Calculated properties

Calculations on thermal ALD of Cu on Cu(111) from Cu(hfac)(vtms), then O3, then H2 (doses: 10 Pa for 2 s then 100 Pa for 10 s then 100 Pa for 10 s, with 5 s purges, hfac: hexafluoroacetylacetonate, vtms: vinyltrimethylsilane, SiC5H12) with a mean-field microkinetic model on rev-vdW-DF2 (worse than guessing on published processes) (remark: this model missed its lab check; a ligand's loss in the gas isn't simulated, so a lack of growth or a window may be false; the model has no sink for the precursor's carbon, so any that stays limits growth; saturation is unsure, as dense layers rebuild the surface; self-limited growth) yield a net Cu atom uptake per ALD cycle at 300 °C of 3.5 atoms/nm² and a net Cu atom uptake per ALD cycle at 400 °C of 3.0 atoms/nm².